Simulation summary

compound & symmetry & system & theory & remark & self-trapping energy [eV] \\
\hline
DyPtSb & F-43m & self-trapped electron & r2SCAN meta-GGA & no self-trapped carrier was found & 0.00 \\
diyttrium triselenide & Fddd & self-trapped electron polaron & r2SCAN+rVV10 & no self-trapped carrier was found & 0.00 \\